Relaxed structures from a DFT study of interstitial Be at the threading edge (a-type) dislocation in AlN (P63mc)

They can include metastable forms and reference structures, such as a clean host or a free molecule. Learned potentials proposed many of the starting structures, and made any amorphous part.

The defect in the dipole's cell (Al340BeN340, charge +1, net moment 1 μB), relaxed in r2SCAN:
681
Lattice="26.4386 0 -0.0002 1.6211 26.9622 -0.0001 0 0 9.9566" pbc="T T T"
Al 20.694 13.575 0
Al 17.769 13.755 -0.001
Al 22.17 16.197 0.006
Al 19.287 16.398 0.012
Al 16.389 16.659 0.007
Al 20.871 19.03 0.034
Al 18.028 19.318 0.03
Al 15.06 19.512 0.009
Al 20.303 21.819 0.019
Al 24.436 22.013 0.013
Al 16.949 22.102 0.001
N 6.196 8.784 1.848
N 8.976 9.056 1.816
N 25.05 16.475 1.846
N 23.542 19.119 1.797
N 26.37 19.362 1.847
N 24.392 21.864 1.839
N 27.54 22.112 1.849
N 22.211 0.15 1.898
N 18.942 0.16 1.904
N 15.629 0.33 1.904
N 25.529 0.29 1.89
N 2.413 0.462 1.889
N 12.303 0.542 1.902
N 5.725 0.619 1.893
N 9.01 0.666 1.899
N 20.584 2.811 1.894
N 23.822 2.84 1.891
N 17.346 2.876 1.899
N 0.666 2.964 1.89
N 14.051 3.045 1.9
N 3.985 3.135 1.892
N 7.345 3.323 1.898
N 10.697 3.278 1.9
N 19.021 5.505 1.892
N 22.197 5.482 1.889
N 25.387 5.54 1.888
N 15.822 5.611 1.898
N 2.181 5.678 1.892
N 12.547 5.821 1.904
N 5.483 5.897 1.901
N 8.99 6.245 1.928
N 20.661 8.184 1.883
N 23.723 8.198 1.88
N 17.617 8.264 1.885
N 26.774 8.306 1.877
N 14.624 8.434 1.881
N 3.33 8.498 1.872
N 11.743 8.71 1.857
N 19.204 10.941 1.881
N 22.185 10.892 1.875
N 25.165 10.971 1.87
N 16.26 11.108 1.882
N 1.67 11.16 1.869
N 13.359 11.346 1.874
N 4.575 11.401 1.863
N 7.479 11.628 1.851
N 10.473 11.605 1.855
N 20.705 13.611 1.878
N 23.651 13.628 1.865
N 17.785 13.779 1.884
N 26.567 13.827 1.863
N 14.882 14.013 1.884
N 3.042 14.052 1.864
N 5.976 14.247 1.862
N 11.963 14.225 1.872
N 8.973 14.306 1.864
N 22.176 16.271 1.868
N 19.291 16.427 1.889
N 1.516 16.713 1.86
N 16.402 16.686 1.897
N 4.463 16.893 1.864
N 13.466 16.877 1.884
N 7.462 16.985 1.869
N 10.477 16.98 1.875
N 20.826 19.076 1.938
N 18.001 19.342 1.913
N 2.888 19.533 1.86
N 15.048 19.528 1.895
N 5.915 19.641 1.87
N 12.03 19.641 1.885
N 8.975 19.679 1.877
N 16.906 22.101 1.904
N 4.248 22.244 1.873
N 7.409 22.324 1.881
N 10.568 22.33 1.889
N 13.73 22.254 1.898
N 22.199 24.373 1.916
N 18.815 24.574 1.917
N 25.595 24.576 1.882
N 2.482 24.77 1.882
N 15.489 24.798 1.907
N 5.753 24.911 1.885
N 12.227 24.942 1.898
N 8.994 24.979 1.891
N 20.163 21.845 1.975
Al 25.032 18.237 2.449
Al 18.956 1.983 2.475
Al 22.206 1.969 2.472
Al 15.666 2.138 2.477
Al 25.49 2.088 2.471
Al 2.361 2.252 2.47
Al 5.693 2.423 2.471
Al 12.338 2.35 2.477
Al 9.012 2.481 2.474
Al 20.603 4.615 2.475
Al 23.803 4.642 2.473
Al 17.399 4.681 2.478
Al 0.595 4.756 2.473
Al 14.147 4.842 2.48
Al 3.873 4.921 2.475
Al 7.248 5.119 2.491
Al 10.81 5.066 2.503
Al 19.111 7.302 2.481
Al 22.196 7.279 2.477
Al 25.284 7.336 2.475
Al 16.054 7.407 2.483
Al 1.909 7.467 2.477
Al 13.057 7.592 2.484
Al 4.897 7.657 2.478
Al 10.212 7.901 2.484
Al 7.7 7.957 2.491
Al 20.68 9.973 2.48
Al 23.698 9.988 2.476
Al 17.681 10.057 2.483
Al 26.696 10.099 2.473
Al 14.728 10.233 2.48
Al 3.206 10.293 2.47
Al 11.827 10.491 2.472
Al 6.103 10.552 2.468
Al 8.969 10.755 2.468
Al 19.2 12.72 2.485
Al 22.184 12.666 2.478
Al 25.164 12.751 2.47
Al 16.263 12.9 2.483
Al 1.655 12.953 2.466
Al 13.355 13.135 2.478
Al 4.568 13.183 2.466
Al 7.487 13.375 2.471
Al 10.447 13.356 2.475
Al 20.691 15.369 2.49
Al 23.671 15.387 2.47
Al 17.769 15.559 2.491
Al 26.573 15.611 2.461
Al 3.044 15.84 2.463
Al 14.87 15.804 2.487
Al 5.986 16.018 2.469
Al 11.942 15.998 2.48
Al 8.967 16.074 2.474
Al 22.209 18.003 2.475
Al 19.317 18.184 2.503
Al 1.467 18.5 2.458
Al 16.453 18.476 2.499
Al 4.432 18.675 2.463
Al 13.501 18.661 2.485
Al 7.454 18.764 2.47
Al 10.489 18.759 2.476
Be 23.652 20.582 2.498
Al 18.383 21.104 2.483
Al 26.094 21.129 2.455
Al 2.721 21.311 2.456
Al 15.256 21.307 2.483
Al 5.85 21.424 2.463
Al 12.12 21.424 2.477
Al 8.986 21.463 2.471
Al 23.977 23.643 2.466
Al 20.433 23.655 2.49
Al 17.08 23.887 2.484
Al 27.324 23.884 2.456
Al 4.155 24.028 2.461
Al 13.816 24.044 2.479
Al 7.387 24.114 2.467
Al 10.597 24.121 2.474
Al 22.199 26.24 2.472
Al 18.868 26.391 2.475
Al 25.526 26.376 2.469
Al 2.415 26.555 2.466
Al 15.54 26.6 2.478
Al 5.721 26.704 2.467
Al 12.251 26.744 2.475
Al 8.995 26.779 2.471
Al 21.264 20.634 2.881
N 22.917 20.744 3.984
N 10.246 7.818 4.34
N 7.672 7.855 4.339
N 6.105 10.522 4.347
N 8.966 10.725 4.325
N 7.492 13.356 4.346
N 23.666 15.376 4.346
N 26.566 15.604 4.349
N 22.13 17.965 4.338
N 24.953 18.247 4.333
N 1.43 18.491 4.347
N 18.953 2 4.388
N 22.205 1.985 4.383
N 25.489 2.112 4.378
N 15.664 2.159 4.39
N 2.359 2.279 4.38
N 5.694 2.448 4.386
N 12.333 2.374 4.392
N 9.011 2.502 4.39
N 20.604 4.625 4.38
N 17.402 4.692 4.383
N 23.802 4.655 4.377
N 0.59 4.774 4.376
N 3.865 4.941 4.381
N 14.15 4.859 4.387
N 7.254 5.145 4.391
N 10.787 5.102 4.392
N 19.116 7.3 4.373
N 22.195 7.28 4.37
N 25.278 7.336 4.367
N 16.068 7.397 4.372
N 1.892 7.46 4.363
N 4.862 7.631 4.357
N 13.087 7.567 4.364
N 17.675 10.042 4.371
N 20.678 9.965 4.368
N 23.699 9.981 4.364
N 26.699 10.087 4.36
N 14.721 10.211 4.369
N 3.208 10.275 4.358
N 11.822 10.464 4.355
N 19.185 12.702 4.37
N 22.182 12.657 4.363
N 25.171 12.739 4.355
N 1.663 12.938 4.356
N 16.243 12.876 4.372
N 13.339 13.113 4.367
N 4.578 13.163 4.353
N 10.437 13.336 4.351
N 20.669 15.345 4.367
N 17.739 15.527 4.377
N 3.046 15.825 4.352
N 14.854 15.784 4.377
N 5.989 16.005 4.353
N 11.931 15.983 4.365
N 8.964 16.062 4.357
N 19.252 18.131 4.378
N 16.441 18.459 4.389
N 4.418 18.669 4.357
N 13.497 18.651 4.378
N 7.449 18.76 4.363
N 10.487 18.754 4.37
N 18.379 21.099 4.418
N 25.947 21.127 4.352
N 2.674 21.316 4.365
N 15.263 21.309 4.399
N 5.837 21.43 4.369
N 12.125 21.429 4.384
N 8.985 21.469 4.375
N 20.431 23.631 4.419
N 23.945 23.696 4.366
N 17.086 23.898 4.406
N 27.3 23.893 4.37
N 4.146 24.043 4.373
N 7.386 24.129 4.377
N 10.599 24.135 4.383
N 13.821 24.058 4.393
N 22.186 26.256 4.393
N 18.867 26.41 4.395
N 25.523 26.4 4.381
N 2.411 26.578 4.377
N 15.539 26.622 4.394
N 5.721 26.727 4.38
N 8.995 26.8 4.384
N 12.25 26.764 4.389
Al 12.553 5.829 4.941
Al 5.465 5.905 4.933
Al 8.976 6.303 4.86
Al 8.972 8.997 4.938
Al 23.426 19.113 4.948
Al 26.314 19.345 4.944
Al 24.196 21.899 4.929
Al 18.937 0.198 4.966
Al 22.215 0.183 4.958
Al 25.533 0.323 4.957
Al 15.618 0.366 4.969
Al 2.414 0.491 4.957
Al 5.724 0.643 4.958
Al 12.295 0.571 4.965
Al 9.007 0.687 4.96
Al 20.586 2.833 4.962
Al 17.343 2.902 4.963
Al 23.826 2.865 4.958
Al 0.667 2.992 4.956
Al 14.047 3.074 4.961
Al 3.983 3.161 4.955
Al 7.343 3.347 4.951
Al 10.692 3.309 4.953
Al 19.025 5.515 4.962
Al 22.199 5.493 4.96
Al 15.829 5.621 4.958
Al 25.385 5.553 4.956
Al 2.17 5.69 4.95
Al 20.662 8.18 4.965
Al 23.724 8.195 4.962
Al 17.618 8.254 4.967
Al 26.771 8.299 4.959
Al 14.627 8.417 4.967
Al 3.323 8.483 4.958
Al 6.2 8.745 4.95
Al 11.738 8.676 4.955
Al 19.195 10.921 4.972
Al 22.186 10.878 4.967
Al 25.173 10.957 4.961
Al 1.679 11.142 4.957
Al 16.245 11.082 4.971
Al 13.342 11.319 4.965
Al 4.587 11.377 4.956
Al 7.487 11.598 4.956
Al 10.457 11.574 4.959
Al 20.693 13.579 4.976
Al 23.659 13.607 4.964
Al 17.759 13.741 4.979
Al 26.579 13.81 4.956
Al 3.057 14.031 4.955
Al 14.858 13.984 4.972
Al 5.987 14.226 4.957
Al 11.942 14.2 4.966
Al 8.968 14.288 4.959
Al 22.165 16.222 4.968
Al 19.25 16.357 4.998
Al 25.044 16.466 4.958
Al 1.519 16.694 4.951
Al 16.374 16.653 4.983
Al 4.468 16.877 4.956
Al 13.446 16.856 4.975
Al 7.461 16.973 4.96
Al 10.468 16.966 4.966
Al 17.971 19.306 5.011
Al 2.863 19.521 4.955
Al 15.034 19.512 4.988
Al 5.906 19.636 4.96
Al 12.022 19.634 4.974
Al 8.97 19.676 4.965
Al 16.873 22.115 5.004
Al 27.471 22.108 4.962
Al 4.228 22.251 4.957
Al 7.402 22.333 4.961
Al 10.563 22.339 4.968
Al 13.72 22.264 4.979
Al 22.205 24.432 4.968
Al 18.79 24.625 4.984
Al 25.588 24.605 4.96
Al 2.475 24.789 4.955
Al 15.478 24.828 4.976
Al 5.751 24.93 4.958
Al 8.992 24.997 4.962
Al 12.221 24.962 4.968
Al 20.738 18.853 5.072
Al 19.974 21.914 5.068
N 11.742 8.709 6.835
N 6.196 8.785 6.827
N 8.975 9.057 6.795
N 25.165 10.971 6.848
N 1.668 11.165 6.848
N 4.574 11.402 6.841
N 7.478 11.628 6.829
N 10.473 11.606 6.834
N 23.65 13.624 6.841
N 26.56 13.84 6.844
N 3.039 14.056 6.842
N 5.974 14.248 6.84
N 8.972 14.307 6.843
N 22.156 16.229 6.826
N 25.019 16.508 6.84
N 1.503 16.72 6.838
N 4.457 16.894 6.842
N 7.459 16.985 6.847
N 23.37 19.179 6.835
N 26.308 19.369 6.82
N 2.859 19.529 6.84
N 5.904 19.639 6.849
N 24.221 21.904 6.8
N 18.94 0.165 6.883
N 22.208 0.158 6.874
N 15.633 0.324 6.884
N 25.529 0.294 6.868
N 2.411 0.459 6.867
N 12.305 0.539 6.881
N 5.724 0.618 6.872
N 9.011 0.664 6.877
N 20.583 2.813 6.872
N 23.822 2.842 6.87
N 17.345 2.877 6.877
N 0.667 2.966 6.868
N 14.052 3.043 6.879
N 3.984 3.134 6.87
N 7.345 3.322 6.876
N 10.697 3.277 6.878
N 19.02 5.505 6.871
N 22.197 5.482 6.867
N 25.387 5.541 6.866
N 15.821 5.611 6.876
N 2.181 5.678 6.87
N 12.547 5.82 6.882
N 5.482 5.897 6.879
N 8.99 6.245 6.906
N 20.66 8.183 6.861
N 23.723 8.198 6.858
N 17.616 8.262 6.863
N 26.774 8.306 6.856
N 14.624 8.434 6.86
N 3.329 8.5 6.851
N 19.201 10.937 6.858
N 22.184 10.89 6.853
N 16.259 11.108 6.861
N 13.358 11.346 6.852
N 20.698 13.598 6.853
N 17.783 13.778 6.865
N 14.88 14.013 6.862
N 11.962 14.225 6.85
N 19.283 16.425 6.877
N 16.399 16.685 6.873
N 13.465 16.878 6.863
N 10.475 16.98 6.853
N 20.792 19.028 6.874
N 18 19.336 6.892
N 15.049 19.527 6.875
N 12.029 19.64 6.864
N 8.971 19.679 6.856
N 20.274 21.8 6.904
N 16.95 22.082 6.906
N 27.46 22.09 6.856
N 4.224 22.237 6.855
N 13.741 22.25 6.881
N 7.402 22.322 6.861
N 10.569 22.329 6.869
N 22.197 24.402 6.891
N 18.832 24.555 6.897
N 25.586 24.589 6.872
N 2.47 24.761 6.862
N 15.497 24.79 6.886
N 5.748 24.907 6.864
N 12.229 24.939 6.877
N 8.993 24.978 6.87
Al 22.205 1.973 7.449
Al 25.491 2.09 7.448
Al 2.36 2.251 7.448
Al 5.692 2.422 7.45
Al 3.204 10.296 7.448
Al 6.102 10.552 7.446
Al 8.969 10.755 7.446
Al 25.163 12.752 7.448
Al 1.649 12.961 7.444
Al 4.565 13.185 7.445
Al 7.486 13.376 7.449
Al 23.662 15.382 7.448
Al 26.552 15.634 7.436
Al 3.033 15.846 7.44
Al 5.981 16.019 7.447
Al 24.916 18.317 7.406
Al 1.415 18.512 7.429
Al 4.413 18.676 7.44
Al 7.447 18.764 7.447
Al 21.803 20.554 7.446
Al 25.872 21.137 7.362
Al 2.672 21.308 7.424
Al 5.837 21.423 7.44
Al 8.984 21.463 7.449
Al 23.958 23.626 7.407
Al 27.3 23.873 7.427
Al 4.146 24.023 7.438
Al 7.385 24.112 7.446
Al 25.524 26.382 7.439
Al 2.41 26.55 7.442
Al 5.719 26.701 7.445
Al 8.994 26.778 7.449
Al 18.954 1.985 7.454
Al 15.668 2.135 7.456
Al 12.339 2.348 7.456
Al 9.012 2.48 7.453
Al 20.603 4.616 7.454
Al 23.803 4.643 7.451
Al 17.398 4.681 7.456
Al 0.596 4.757 7.451
Al 14.147 4.84 7.459
Al 3.873 4.921 7.453
Al 7.248 5.119 7.469
Al 10.811 5.064 7.482
Al 19.111 7.302 7.459
Al 22.196 7.279 7.455
Al 25.284 7.337 7.454
Al 16.054 7.406 7.462
Al 1.909 7.468 7.455
Al 13.057 7.591 7.463
Al 4.897 7.658 7.456
Al 10.211 7.9 7.462
Al 7.7 7.957 7.469
Al 20.68 9.971 7.458
Al 23.698 9.987 7.454
Al 17.679 10.055 7.462
Al 26.695 10.1 7.451
Al 14.727 10.233 7.459
Al 11.826 10.491 7.45
Al 19.195 12.713 7.465
Al 22.182 12.663 7.456
Al 16.26 12.9 7.463
Al 13.354 13.135 7.456
Al 10.446 13.356 7.453
Al 20.679 15.349 7.471
Al 17.763 15.558 7.476
Al 14.869 15.804 7.465
Al 11.941 15.998 7.459
Al 8.965 16.074 7.452
Al 22.161 17.936 7.457
Al 19.308 18.188 7.515
Al 16.454 18.476 7.48
Al 13.502 18.661 7.465
Al 10.488 18.76 7.455
Al 18.475 21.072 7.498
Al 15.277 21.301 7.47
Al 12.125 21.423 7.457
Al 20.481 23.629 7.469
Al 17.095 23.876 7.47
Al 13.821 24.041 7.46
Al 10.598 24.12 7.453
Al 22.198 26.248 7.45
Al 18.877 26.38 7.46
Al 15.544 26.594 7.458
Al 12.252 26.742 7.454
N 22.195 7.28 9.349
N 25.278 7.336 9.345
N 1.892 7.46 9.341
N 4.863 7.631 9.335
N 13.088 7.567 9.342
N 10.247 7.818 9.318
N 7.673 7.855 9.317
N 17.675 10.043 9.349
N 20.678 9.964 9.347
N 23.7 9.979 9.342
N 26.7 10.086 9.338
N 14.724 10.214 9.347
N 3.208 10.275 9.336
N 6.106 10.522 9.325
N 11.823 10.464 9.334
N 8.967 10.725 9.303
N 19.186 12.701 9.349
N 22.182 12.653 9.341
N 25.175 12.734 9.333
N 1.664 12.939 9.333
N 13.343 13.115 9.345
N 4.579 13.163 9.331
N 10.439 13.336 9.329
N 7.493 13.356 9.324
N 20.674 15.335 9.348
N 23.671 15.359 9.327
N 26.569 15.607 9.324
N 3.047 15.826 9.33
N 5.991 16.005 9.331
N 11.937 15.984 9.344
N 8.967 16.063 9.336
N 22.151 17.899 9.324
N 24.954 18.266 9.291
N 1.427 18.494 9.324
N 4.419 18.668 9.334
N 7.452 18.76 9.341
N 10.494 18.755 9.348
N 25.929 21.12 9.309
N 2.679 21.311 9.335
N 5.839 21.429 9.345
N 27.3 23.896 9.348
N 18.953 1.998 9.367
N 22.206 1.989 9.362
N 25.491 2.117 9.356
N 15.666 2.155 9.368
N 2.36 2.28 9.357
N 5.695 2.447 9.364
N 12.335 2.372 9.37
N 9.012 2.502 9.368
N 20.604 4.625 9.358
N 17.402 4.691 9.362
N 23.802 4.657 9.355
N 0.591 4.775 9.354
N 3.866 4.942 9.359
N 14.151 4.858 9.365
N 7.254 5.145 9.369
N 10.789 5.102 9.37
N 19.116 7.3 9.351
N 16.068 7.397 9.35
N 16.25 12.884 9.352
N 17.764 15.55 9.361
N 14.866 15.788 9.356
N 19.35 18.188 9.387
N 16.481 18.466 9.371
N 13.514 18.653 9.358
N 21.765 20.634 9.375
N 18.523 21.096 9.415
N 15.301 21.306 9.378
N 12.137 21.428 9.362
N 8.989 21.469 9.353
N 20.475 23.631 9.4
N 23.956 23.682 9.359
N 17.105 23.894 9.383
N 4.146 24.043 9.35
N 7.387 24.128 9.355
N 10.602 24.134 9.361
N 13.828 24.056 9.371
N 22.197 26.257 9.375
N 18.875 26.396 9.376
N 25.524 26.417 9.355
N 2.411 26.58 9.354
N 15.543 26.616 9.372
N 5.721 26.727 9.358
N 8.996 26.799 9.362
N 12.252 26.762 9.367
Al 8.976 6.303 9.838
Al 18.938 0.194 9.943
Al 22.215 0.19 9.938
Al 25.538 0.332 9.935
Al 15.624 0.358 9.945
Al 2.415 0.492 9.935
Al 5.725 0.643 9.936
Al 12.298 0.568 9.943
Al 9.008 0.686 9.938
Al 20.585 2.834 9.94
Al 17.343 2.901 9.941
Al 23.826 2.868 9.936
Al 0.669 2.994 9.934
Al 14.048 3.072 9.939
Al 3.984 3.162 9.933
Al 7.343 3.347 9.929
Al 10.693 3.308 9.931
Al 19.024 5.515 9.94
Al 22.198 5.494 9.938
Al 15.829 5.621 9.937
Al 25.385 5.554 9.934
Al 2.171 5.691 9.929
Al 12.554 5.829 9.919
Al 5.465 5.906 9.911
Al 20.662 8.179 9.944
Al 23.724 8.195 9.94
Al 17.618 8.255 9.946
Al 26.772 8.299 9.937
Al 14.628 8.418 9.945
Al 3.323 8.483 9.936
Al 6.201 8.745 9.929
Al 11.738 8.676 9.933
Al 8.972 8.997 9.916
Al 22.186 10.876 9.946
Al 25.175 10.954 9.939
Al 1.68 11.143 9.934
Al 16.248 11.087 9.949
Al 13.344 11.32 9.943
Al 4.587 11.377 9.934
Al 7.487 11.598 9.934
Al 10.457 11.575 9.937
Al 23.663 13.598 9.943
Al 26.58 13.81 9.93
Al 3.058 14.031 9.932
Al 5.988 14.226 9.935
Al 11.944 14.201 9.944
Al 8.97 14.288 9.938
Al 25.044 16.464 9.915
Al 1.521 16.695 9.927
Al 4.47 16.877 9.933
Al 7.463 16.973 9.938
Al 10.471 16.967 9.945
Al 23.416 19.044 9.917
Al 26.317 19.34 9.917
Al 2.867 19.519 9.928
Al 5.909 19.635 9.936
Al 8.974 19.675 9.943
Al 27.5 22.111 9.905
Al 4.234 22.25 9.93
Al 7.406 22.332 9.938
Al 10.57 22.337 9.945
Al 22.201 24.433 9.948
Al 25.614 24.643 9.93
Al 2.481 24.794 9.932
Al 5.753 24.93 9.935
Al 8.994 24.996 9.94
Al 12.226 24.959 9.946
Al 19.195 10.921 9.951
Al 14.862 13.987 9.951
Al 13.454 16.857 9.954
Al 12.033 19.633 9.952
Al 13.741 22.26 9.953
Al 18.821 24.593 9.955
Al 15.489 24.819 9.953
